Calculated properties

| Crystal | Space group | System | Functional | Remark | Result |
|---|---|---|---|---|---|
| RhAl | Pm-3m | Mg migration by the vacancy mechanism, on Al's site, paired with a vacancy of Al | r2SCAN | not checked against measurements; activation energies built on it missed their lab check | barrier to long-range 3D migration 2.20 eV; highest transition-state energy among the impurity hops, referenced to the ground-state impurity–vacancy complex 2.18 eV |
| C1 Mo2 | Pbcn, No. 60 | Pt interstitial migration, lattice constants a < c < b | PBEsol on r2SCAN geometries | not checked against measurements; a lower, disordered structure isn't counted | migration energy along [001] 0.87 eV; barrier to long-range 3D migration 1.85 eV; highest saddle-point energy along the Pt diffusion path relative to bulk Pt 6.44 eV |
| TaC | Fm-3m | Sn migration by the vacancy mechanism, on C's site, paired with a vacancy of C | RPBE on r2SCAN geometries | not checked against measurements; activation energies built on it missed their lab check | barrier to long-range 3D migration 3.11 eV; highest transition-state energy among the impurity hops, referenced to the ground-state impurity–vacancy complex 2.98 eV |
| Ni2 Si1 | Pnma, No. 62 | Sn interstitial migration, lattice parameters b < a < c | r2SCAN | not checked against measurements; the whole cell distorts, so it may depend on the cell's size | migration energy along [010] 2.12 eV; activation energy for migration within the (001) plane 2.18 eV; barrier to long-range 3D migration 2.39 eV; highest saddle-point energy along the Sn diffusion path relative to bulk Sn 7.28 eV |
| N1 Ta2 | P-31m, No. 162 | Be interstitial migration | r2SCAN | not checked against measurements | activation energy for migration within the (001) plane 2.36 eV; upper bound on the migration barrier for three-dimensional diffusion 3.39 eV; highest saddle-point energy along the Be diffusion path relative to bulk Be 4.62 eV |
| cubic Y2O3 | Ia-3 | Mn migration by the interstitial mechanism, path: the lowest for long-range travel, charge +3 | r2SCAN | depends on the cell's size; not checked against measurements | migration barrier Em 1.04 eV |
| alpha-Al2O3 | R-3c, No. 167 | diffusion of O-site S via O vacancies, path: the lowest for long-range travel within one plane, charge 0 | HSE06 | not checked against measurements | migration barrier Em 4.92 eV |
| N1 V1 | P-6m2, No. 187 | vacancy-mediated migration of Au, N-site substitutional–vacancy pair, vacancy also on the N site | r2SCAN | not checked against measurements; an upper bound; activation energies built on it missed their lab check | activation energy for migration within the (001) plane 3.79 eV; upper bound on the migration barrier for three-dimensional diffusion 3.83 eV; highest transition-state energy among the impurity hops, referenced to the ground-state impurity–vacancy complex 1.65 eV |
| Al1 C1 Ti2 | P63/mmc, No. 194 | vacancy-mediated migration of Fe, Al-site substitutional–vacancy pair, vacancy also on the Al site | RPBE on r2SCAN geometries | not checked against measurements; activation energies built on it missed their lab check | activation energy for migration within the (001) plane 0.80 eV; highest transition-state energy among the impurity hops, referenced to the ground-state impurity–vacancy complex 0.40 eV |
| TiAl3 | I4/mmm | Bi migration by the vacancy mechanism, on Al's site, paired with a vacancy of Al | optB86b-vdW on r2SCAN geometries | not checked against measurements; an upper bound; activation energies built on it missed their lab check | activation energy for migration within the (001) plane 0.88 eV; upper bound on the migration barrier for three-dimensional diffusion 1.61 eV; highest transition-state energy among the impurity hops, referenced to the ground-state impurity–vacancy complex 0.47 eV |
| C1 W2 | P-31m, No. 162 | vacancy-mediated migration of Ga, W-site substitutional–vacancy pair, vacancy also on the W site | r2SCAN | not checked against measurements; activation energies built on it missed their lab check | migration energy along [001] 3.27 eV; upper bound on the migration barrier for three-dimensional diffusion 3.63 eV; highest transition-state energy among the impurity hops, referenced to the ground-state impurity–vacancy complex 2.75 eV |
| Si2 Ta1 | P6222, No. 180 | Cd interstitial migration | r2SCAN | not checked against measurements | migration energy along [001] 1.28 eV; barrier to long-range 3D migration 1.31 eV; highest saddle-point energy along the Cd diffusion path relative to bulk Cd 7.51 eV |
| diffusion of the Sc self-interstitial along the Σ3 (112)[1-10] symmetric tilt grain boundary in L12 Al3Sc | - | - | PBEsol | not checked against measurements; a path might leave an antisite behind; may depend on the cell's width | migration energy along [11-1] 3.00 eV |
| wurtzite BeO | - | N interstitial migration, path: the lowest for long-range travel, charge -1 | HSE06 | not checked against measurements | migration barrier Em 1.88 eV; ΔVm (> 0 if the migration barrier rises under compression) -0.1 Å^3; ∂Em/∂ε_biax in the (001) plane, tensile strain positive -124 meV/%; minimum strain derivative of the migration barrier over orientations, uniaxial stress along [100] (tensile strain positive) -111 meV/%; highest change in migration barrier per unit tensile strain over all orientations, uniaxial stress along [100] 83 meV/% |
| Ti | P63/mmc, No. 194 | Ru interstitial migration | PBEsol on r2SCAN geometries | not checked against measurements; activation energies built on it missed their lab check | migration energy along [001] 0.29 eV; barrier to long-range 3D migration 0.37 eV |
| C1 Nb1 | Fm-3m, No. 225 | vacancy-mediated migration of Ti, Nb-site substitutional–vacancy pair, vacancy also on the Nb site | r2SCAN | not checked against measurements; activation energies built on it missed their lab check | barrier to long-range 3D migration 4.94 eV; highest transition-state energy among the impurity hops, referenced to the ground-state impurity–vacancy complex 4.34 eV |
| Zr | P63/mmc, No. 194 | vacancy-mediated migration of Cd, Zr-site substitutional–vacancy pair, vacancy also on the Zr site | optB86b-vdW on r2SCAN geometries | not checked against measurements | activation energy for migration within the (001) plane 0.75 eV; upper bound on the migration barrier for three-dimensional diffusion 0.81 eV; highest transition-state energy among the impurity hops, referenced to the ground-state impurity–vacancy complex 0.75 eV; impurity–vacancy binding energy (positive if attractive) 0.06 eV |
| zinc-blende InP | F-43m, No. 216 | diffusion of P-site As via P vacancies, path: the lowest for long-range travel, charge -1 | HSE06 | - | migration barrier Em 2.21 eV |
| silicon adatom on the silicon-terminated (112) face of MoSi2 (C11b) | - | most stable rearrangement of the surface atoms found with 1×1 periodicity | RPBE | the same calculation in r2SCAN missed its lab check on pure metals' adatoms; a lower path may exist; may depend on the cell's size; this form of the face wouldn't be stable in equilibrium | migration energy along [11-1] 0.73 eV |
| diffusion of the pair of substitutional Al and a vacancy on Si sites along the (211) twin boundary in C11b WSi2 | - | - | r2SCAN | not checked against measurements | migration energy along [1-20] 1.67 eV; migration energy along [21-5] 1.67 eV; lowest-direction migration energy relative to bulk 1.01 eV |
| baddeleyite (ZrO2) | - | Co interstitial migration, path: the lowest for long-range travel along one line, charge +2 | PBEsol | a change of spin could lower the barrier; not checked against measurements | migration barrier Em 3.41 eV |
| diffusion of the pair of substitutional As and a vacancy on Si sites in bulk MnP-type NiSi | - | - | PBEsol | not checked against measurements | migration activation energy 1.58 eV |
| Al3 Nb1 | I4/mmm, No. 139 | vacancy-mediated migration of Si, Al-site substitutional–vacancy pair, vacancy also on the Al site | optB86b-vdW on r2SCAN geometries | not checked against measurements; activation energies built on it missed their lab check | activation energy for migration within the (001) plane 1.03 eV; upper bound on the migration barrier for three-dimensional diffusion 1.24 eV; highest transition-state energy among the impurity hops, referenced to the ground-state impurity–vacancy complex 1.00 eV |
| B2 Zr1 | P6/mmm, No. 191 | vacancy-mediated migration of Ti, Zr-site substitutional–vacancy pair, vacancy also on the Zr site | optB86b-vdW on r2SCAN geometries | not checked against measurements; activation energies built on it missed their lab check | activation energy for migration within the (001) plane 5.79 eV; upper bound on the migration barrier for three-dimensional diffusion 8.21 eV; highest transition-state energy among the impurity hops, referenced to the ground-state impurity–vacancy complex 5.29 eV |